- the reaction N2H4* → 2 NH2* on Mo(321) precovered with 2.4 (Cp) per nm², 1.67 nm² cell: r²SCAN+rVV10//rev-vdW-DF2 (remark: the same calculation in rev-vdW-DF2 missed its lab check on clean surfaces' barriers; the layer has a lower arrangement that the search missed; any barrier to entering the layer is left out) saddle-point energy with respect to the gaseous reactant -1.18 eV
- CH3CH2OH* dissociating to CH3CH2O* + H* on Ru(0001) at 1.9 chd/nm², 1.59 nm² cell, chd: 1,3-cyclohexadiene: optB88-vdW//rev-vdW-DF2 (remark: the same calculation in rev-vdW-DF2 missed its lab check on clean surfaces' barriers; any barrier to entering the layer is left out) saddle-point energy with respect to the gaseous reactant -0.23 eV
- reaction Rh(acac)(cod)* → Rh(cyclo[CH2CH2CHCHCH2CHCHCH])(acac)* + H* on Rh(111) precovered with 5.7 CO per nm², 1.57 nm² cell, acac: acetylacetonate, cod: 1,5-cyclooctadiene: r²SCAN+rVV10//rev-vdW-DF2 (remark: the same calculation in rev-vdW-DF2 missed its lab check on clean surfaces' barriers; any barrier to entering the layer is left out; the slab's lower magnetic state isn't used) saddle-point energy with respect to the gaseous reactant -3.05 eV
- chd* → cyclo[CH2CHCHCHCHCH]* + H* on the (111) facet of Ir precovered with 2.9 PF3 per square nanometre, 1.03 nm² cell, chd: 1,3-cyclohexadiene: rev-vdW-DF2 (remark: this method missed its lab check on clean surfaces' barriers; any barrier to entering the layer is left out) saddle-point energy with respect to the gaseous reactant -1.73 eV